* short-circuited Ru(0001)/Pca2_1-ZrO2(001)/Ru(0001) heterostructure, 8-cation-layer monodomain film, sharp interfaces, hcp Ru electrodes strained to the film lattice, P referenced to cubic fluorite: PBEsol on r2SCAN+rVV10 geometries (remark: not checked against measurements; the electrode is strained by up to 5.5%) out-of-plane electric field in the film (negative if it opposes the polarization) 2.5 MV/cm
* ferroelectric o-phase (Pca21) Hf0.5Zr0.5O2 (001) layer between two grounded O-terminated IrO2 (100) contacts, 8 cation planes thick, ordered alloy, rutile IrO2 strained to fit the film, abrupt single-domain model, polarization counted from cubic fluorite, with 1/2 O removed for each outermost cation at its top interface, polarized away from the top interface: r2SCAN+rVV10 (remark: not checked against measurements) out-of-plane electric field in the film (negative if it opposes the polarization) -5.4 MV/cm